{"compound": "β-ZrF4(100) with one added ZrF4 unit", "system": "reaction Zr(dmae)3* + F* → ZrF(dmae)3(g) (dmae = 2-dimethylaminoethoxide) at the added Zr atom (originally bonded to 6 F), 1.54 nm² cell", "method": "HSE06-D3(BJ)//r2SCAN+rVV10", "remark": "not checked against measurements", "E_des of the etch product [eV]": 3.58}
{"compound": "gaseous TeI2", "system": "name: tellurium diiodide", "method": "binary-encounter-Bethe (BEB) theory on G0W0 levels//ωB97X-D3(BJ)", "remark": "this method missed its lab check", "σ_max (total electron-impact ionization) [Å²]": 17.0}
{"compound": "third transition state in the aqueous cleavage of the Si-Si bond of SiHF2-SiH3 (a cluster model of silicon) by HF2⁻ with NH4⁺", "system": "3 further explicit waters, etchant at 1 mol/L, its parts already together, associative path; at this point: Si-Si breaks", "method": "ωB97M-V/SMD//B3LYP-D4", "Si(central)–Si(leaving) Wiberg index": 0.25, "charge of the central Si in Knizia's intrinsic atomic orbital scheme [e]": 1.71, "partial charge on the leaving silicon from intrinsic atomic orbital analysis [e]": -0.19}
{"compound": "bare (110) surface of RuAl", "system": "ordered monolayer of the phosphonic acid C6H2F5O3P (R-PO(OH)2 → RPO3H* + ½ H2, R = pentafluorophenyl)", "method": "optB88-vdW on rev-vdW-DF2 geometries", "remark": "this kind of calculation missed its lab check; r2SCAN+rVV10's magnetism here may be an artefact", "surface coverage that minimizes the energy per molecule (out of 2.66, 3.19 and 3.99) [molecules/nm²]": 3.99}